DFT results

the reaction CH3Cl* → CH3* + Cl* on Rh(100) was studied in r2SCAN+rVV10//rev-vdW-DF2 (remark: the same calculation in rev-vdW-DF2 missed its lab check), where its E_TS − E_IS, with the adsorbed reactant as initial state equals 0.65 eV and its apparent activation energy relative to the gas-phase reactant equals -0.16 eV.
Within RPBE//rev-vdW-DF2, Al(CH₃)₃(ads) → Al(CH₃)₂(ads) + CH₃(ads) on the Al-terminated (100) surface of RuAl at a CO precoverage of 11.2 nm⁻² (lateral cell area: 1.07 nm²) (remark: it may split as it lands; the surface itself rearranges; the layer rearranges into a higher form than its reference, and a lower one may exist; the path may rise further; only an estimate, as no saddle converged; the reactant is unbound in this method, so this means little) is found to have an E_TS − E_IS, with the adsorbed reactant as initial state of 6.69 eV.
Within optB88-vdW//rev-vdW-DF2, the reaction IrH(PF3)4* → IrH(PF3)3* + PF3* on Ir(111) precovered with 5.0 P per nm² (1.61 nm² cell) (remark: the same calculation in rev-vdW-DF2 missed its lab check on clean surfaces' barriers) is found to have an E_TS − E_IS, with the adsorbed reactant as initial state of 0.85 eV and an apparent activation energy relative to the gas-phase reactant of 0.05 eV.
Within optB88-vdW//rev-vdW-DF2, the reaction Ru(chd)(CO)3* → Ru(chd)(CO)2* + CO* on Ru/Si-terminated CsCl-type RuSi(110) (chd: 1,3-cyclohexadiene) (remark: the same calculation in rev-vdW-DF2 missed its lab check) is found to have an E_TS − E_IS, with the adsorbed reactant as initial state of 0.35 eV and an apparent activation energy relative to the gas-phase reactant of -1.49 eV.
Within RPBE//rev-vdW-DF2, the reaction Ru(cymene)(tmm)* → Ru(cymene)* + tmm* on Ru(0001) precovered with 7.5 NH per nm² (1.59 nm² cell, cymene: p-cymene, tmm: trimethylenemethane) (remark: the layer has a lower arrangement that the search missed; the layer rearranges into a lower form than its reference; only an estimate, as no saddle converged; the reactant is unbound in this method, so this means little) is found to have an E_TS − E_IS, with the adsorbed reactant as initial state of 3.73 eV.
Within r2SCAN+rVV10//rev-vdW-DF2, SiHI₂(a) → SiHI(a) + I(a) on CoSi₂(110)-Co/Si (remark: the same calculation in rev-vdW-DF2 missed its lab check) is found to have an E_TS − E_IS, with the adsorbed reactant as initial state of 0.03 eV.
the reaction NiCp(NO)* → Ni(cyclo[CCHCHCHCH])(NO)* + H* on Ni/Si-terminated NiSi(111) precovered with 7.8 Ni per nm² (lateral cell area: 1.16 nm²) was studied in optB88-vdW//rev-vdW-DF2 (remark: the same calculation in rev-vdW-DF2 missed its lab check on clean surfaces' barriers), where its E_TS − E_IS, with the adsorbed reactant as initial state equals 0.84 eV and its apparent activation energy relative to the gas-phase reactant equals -2.38 eV.
CH₃OH* dissociation into CH₃* and OH* on Mo(321) with 1.2 preadsorbed C₆H₆ per nm² (lateral cell area: 1.67 nm²) was studied in RPBE//rev-vdW-DF2, where its E_TS − E_IS, with the adsorbed reactant as initial state equals 0.79 eV and its reverse barrier height, E_b,rev, from products at infinite separation on the surface equals 2.90 eV.
Within r2SCAN+rVV10//rev-vdW-DF2, the reaction TiCpCl3* → TiCpCl2* + Cl* on Si/Ti-terminated Ti5Si3(0001) (remark: the same calculation in rev-vdW-DF2 missed its lab check; run without spin, with rev-vdW-DF2's change with spin added; the program warned about an electronic state; the path may rise further; it probably has a faster way to split; only an estimate, as no saddle converged) is found to have an E_TS − E_IS, with the adsorbed reactant as initial state of 0.01 eV and an apparent activation energy relative to the gas-phase reactant of -2.68 eV.
Within optB88-vdW//rev-vdW-DF2, the reaction Hf(N(CH3)2)4(NH)* → Hf(HN(CH3)2)(N(CH3)2)3N* on Hf/N-terminated HfN(100) (remark: the same calculation in rev-vdW-DF2 missed its lab check) is found to have an E_TS − E_IS, with the adsorbed reactant as initial state of 1.61 eV.
Within r2SCAN+rVV10//rev-vdW-DF2, the elementary step C₂H₅* + * → C₂H₄* + H* on Mo₅Si₃(110) with Si termination (remark: the same calculation in rev-vdW-DF2 missed its lab check) is found to have an E_TS − E_IS, with the adsorbed reactant as initial state of 1.22 eV.
CCHC(O)O(a) → CCHCO(a) + O(a) on the Pt(111) facet was studied in RPBE//rev-vdW-DF2, where its E_TS − E_IS, with the adsorbed reactant as initial state equals 1.62 eV.
Within rev-vdW-DF2, SiHN(CH₃)₂(ads) → N(CH₃)₂(ads) + SiH(ads) on Mo/Si-terminated t-MoSi₂(110) (remark: this method missed its lab check) is found to have an E_TS − E_IS, with the adsorbed reactant as initial state of 0.63 eV.
Within rev-vdW-DF2, the SiH₄* → SiH₃* + H* elementary reaction on Si-terminated PtSi ((011) facet, axes b < a < c) with an Si precoverage of 15.8 per nm² (lateral cell area: 1.58 nm²) (remark: this method missed its lab check on clean surfaces' barriers; the search may have missed a lower arrangement of the layer) is found to have an E_TS − E_IS, with the adsorbed reactant as initial state of 0.56 eV, an apparent activation energy relative to the gas-phase reactant of 0.30 eV and a ΔE_TS relative to the clean surface (gas-phase reference for both) of 0.12 eV.
Within optB88-vdW//rev-vdW-DF2, the reaction Cu(dmap)* → Cu(CH3N(CH3)CH2C(CH3)O)* + H* on Al/Cu-terminated θ-CuAl2(101) (dmap: 1-dimethylamino-2-propoxide) (remark: the same calculation in rev-vdW-DF2 missed its lab check; the barrier may be too low, as DFT didn't follow the whole path) is found to have an E_TS − E_IS, with the adsorbed reactant as initial state of 1.74 eV.
cyclo[CH(SiH)CHCHCHCH](ads) → cyclo[CH(Si)CHCHCHCH](ads) + H(ads) on Si/Ti-terminated TiSi₂(131) (C54 structure, axes a < b < c) was studied in optB88-vdW//rev-vdW-DF2 (remark: the same calculation in rev-vdW-DF2 missed its lab check), where its E_TS − E_IS, with the adsorbed reactant as initial state equals 0.34 eV.